DFT results

Within PBEsol, GeSiTi2 (space group C2/m) ((010)-plane biaxial strain: -1.2%) is found to have a unit-cell parameter a of 4.312 Å, a cell length b of 3.682 Å, a c of 7.432 Å, a theoretical density of 5.549 g/cm3, a mean NN distance of 2.592 Å and a shortest Ge–neighbor distance in the first coordination shell of 2.663 Å. Ag2Si2Sr (space group I4/mmm) ((001)-plane biaxial strain: +2%) was studied in PBEsol, where its unit-cell parameter a equals 4.427 Å, its c equals 10.19 Å, its theoretical density equals 5.979 g/cm3, its mean NN distance equals 2.646 Å, its shortest Sr–neighbor distance in the first coordination shell equals 3.341 Å and its first-shell Sr bond distance (max.) equals 3.375 Å. Measurements on unstrained Ag2Si2Sr (ThCr2Si2 type, I4/mmm) find a = 4.38, c = 10.48 Å (X-ray diffraction) and a density of 5.94 g/cm³ (X-ray density, X-ray diffraction). Within PBE, Ba2LaNbS6 (space group C2/m) ((001)-plane biaxial strain: +1.6%) is found to have a unit-cell parameter a of 12.63 Å, a cell length b of 7.339 Å, a c of 7.372 Å, a theoretical density of 4.174 g/cm3, a mean NN distance of 2.644 Å and a shortest S–neighbor distance in the first coordination shell of 2.461 Å. NbS4Sn (space group P2/m) (under uniaxial strain of -0.75% in the [010] direction) was studied in PBE+D3(BJ), where its unit-cell parameter a equals 5.594 Å, its cell length b equals 3.471 Å, its c equals 6.456 Å, its theoretical density equals 4.502 g/cm3, its mean NN distance equals 2.491 Å and its shortest S–neighbor distance in the first coordination shell equals 2.470 Å.